DFT results

When a Sr$_2$CoAuN(001) slab (P4/mmm) (half a layer of CoAu termination above Sr$_2$N) is calculated with r2SCAN meta-GGA, the surface energy is 1.1 J/m^2.